Simulation summary

| Formula | Case | Functional | Remark | Result |
|---|---|---|---|---|
| amorphous Y₂O₃ film on amorphous SiO₂ | O atom (bonded to 1 Si at 1.61 Å and 3 Y at 2.33 to 2.79 Å; at the interface) in a stack | PBEsol ΔSCF on HSE06 geometries | atoms' shifts narrowly missed their lab check; one small model of the interface | O 1s BE shift (reference: mean peak position inside the amorphous Y₂O₃ film) 2.08 eV; initial-state shift ΔE_B of the O 1s level relative to its mean in the interior of the amorphous Y₂O₃ 1.17 eV; final-state part of the O 1s CLS (vs. a-Y₂O₃ interior mean) 0.91 eV |
| F-terminated β-Ga₂O₃(010) (11.6 F/nm²) | reaction Ga(PMe3)* + 3 F* → Ga vacancy + GaF3(PMe3)(g) at a top Ga atom (originally bonded to 3 F and 2 O), surface unit cell of 1.37 nm² | rev-vdW-DF2//r²SCAN+rVV10 | not checked against measurements; the surface is metastable, as it has a lower form | desorption energy of the etching product 4.60 eV |